Computed values

r2SCAN+rVV10 predicts that C13H9CoN5O5 (space group C2/c) has a magnetic transition temperature (MFA) of 3.3 K, a Θ_CW of 3.3 K and a spin-wave bandwidth of 1.2 meV.
r2SCAN+rVV10 gives NiRbS3Th (space group Cmcm, #63) a magnetic transition temperature (MFA) of 29 K, a Θ_CW of -23 K, a spin-wave bandwidth of 15 meV and a highest magnon speed of 9.3 km s⁻¹.
r2SCAN+U+rVV10 gives Cl6MoRb (space group C2/c, #15) a magnetic transition temperature (MFA) of 4.2 K, a Θ_CW of 4.2 K, a spin-wave bandwidth of 5.7 meV, a spin-wave stiffness of 4.6 meV Å² and an A_exch of 0.01 pJ/m.
r2SCAN gives Fe2K3Se4 (space group Pnma, #62) a magnetic transition temperature (MFA) of 856 K, a Θ_CW of -184 K, a spin-wave bandwidth of 132 meV, a highest magnon speed of 31 km s⁻¹ and a slowest magnon speed of 3.0 km s⁻¹.